Calculated properties

With DFT-LDA, we obtain for UCoP2 [#129] a net spin moment of 0.27 μ_B/atom.